{"formula": "cubic Co4Ti3Al", "sg": "Im-3m", "xc": "PBEsol", "minimum optical phonon frequency ω_min at the Γ point (imaginary modes negative) [cm⁻¹]": 145.0}
{"formula": "Ba3La", "sg": "Fm-3m", "xc": "HSE06", "minimum optical phonon frequency ω_min at the Γ point (imaginary modes negative) [cm⁻¹]": 60.93}
{"formula": "hexagonal close-packed nickel", "case": "+4.5% shear deformation between [1-100] and [11-20]", "xc": "CHGNet 0.3.0 (machine-learned potential)", "minimum optical phonon frequency ω_min at the Γ point (imaginary modes negative) [cm⁻¹]": 124.4}
{"formula": "orthorhombic GeSiO4", "sg": "Cmmm", "xc": "PBEsol", "minimum optical phonon frequency ω_min at the Γ point (imaginary modes negative) [cm⁻¹]": 181.5, "average lattice thermal conductivity at 300 K [W/mK]": 48.96, "average κL at 300 K (isotopically pure) [W/mK]": 51.30}